{"formula": "monoclinic OsSb2O7", "sg": "C2/c, monoclinic", "xc": "r2SCAN+rVV10", "net magnetic moment μ [Bohr magnetons per atom]": 0.00}
{"formula": "orthorhombic Sr3TaO5", "sg": "Immm, orthorhombic", "xc": "r²SCAN", "remark": "the magnetic order is undecided", "net magnetic moment μ [Bohr magnetons per atom]": 0.11}
{"formula": "orthorhombic Hf2CuSi3", "sg": "Pmmn, orthorhombic", "xc": "r²SCAN", "net magnetic moment μ [Bohr magnetons per atom]": 0.00}
{"formula": "orthorhombic Ni3As2", "sg": "Imm2, orthorhombic", "xc": "r2SCAN+rVV10", "net magnetic moment μ [Bohr magnetons per atom]": 0.00}
{"formula": "monoclinic Mg5Rh(CN2)6", "sg": "C2/m, monoclinic", "xc": "r²SCAN", "net magnetic moment μ [Bohr magnetons per atom]": 0.00}
{"formula": "Ga5As4P", "sg": "C2221", "xc": "r2SCAN+rVV10", "net magnetic moment μ [Bohr magnetons per atom]": 0.00}
{"formula": "LaYMo2N6", "sg": "P42/mnm", "xc": "r²SCAN", "net magnetic moment μ [Bohr magnetons per atom]": 0.00}
{"formula": "orthorhombic Ni2GaAl3O8", "sg": "C222_1, orthorhombic", "xc": "r²SCAN", "net magnetic moment μ [Bohr magnetons per atom]": 0.00}
{"formula": "trigonal Ni2SiTe4", "sg": "P3m1, trigonal", "xc": "r2SCAN+rVV10", "net magnetic moment μ [Bohr magnetons per atom]": 0.00}
{"formula": "orthorhombic ordered Sc0.75In0.25N", "sg": "Amm2, orthorhombic", "xc": "r²SCAN", "net magnetic moment μ [Bohr magnetons per atom]": 0.00}
{"formula": "Ga2RuO6", "sg": "Pmc21", "xc": "r²SCAN", "net magnetic moment μ [Bohr magnetons per atom]": 0.00}
{"formula": "tetragonal Co5Al2Te3", "sg": "P4/nmm, tetragonal", "xc": "r2SCAN+rVV10", "net magnetic moment μ [Bohr magnetons per atom]": 0.00}